{"compound": "Mn3TeO6", "space_group": "No. 148", "method": "r2SCAN+U", "remark": "not an altermagnet", "degree of spin polarisation of a current flowing in the best direction [%]": 0.00, "max. AM spin splitting [eV]": 0.00, "average altermagnetic spin splitting [eV]": 0.000}
{"compound": "Sc3Co8Sn", "space_group": "No. 156", "method": "r2SCAN", "maximum local magnetic moment [μB]": 1.84, "Js [T]": 0.79, "absolute DOS spin polarization at EF [%]": 68, "energetic preference for ferromagnetism over the lowest-lying alternative ordering [meV per magnetic atom]": 29}